{"compound": "TaNbSb2O10", "space_group": "Pm", "method": "PBEsol", "directional harmonic mean hole mass ⟨1/m_h*⟩⁻¹ [mₑ]": 1.814}